DFT results

formula & symmetry & case & theory & energy of fluorine adsorption with the regularized-restored SCAN (r²SCAN) functional [eV] \\
\hline
(11-21) Fe6Si2P surface & P-62m & slab: large & r2SCAN & -1.23 \\
(0001) Al12W surface & P3 & slab: large & r2SCAN & -1.73 \\
Ni2Pt3 & R-3m & (01-15) surface, slab: large & r2SCAN & -0.04 \\
(001) Ru3V surface & P21/m & slab: large & r2SCAN & -0.47 \\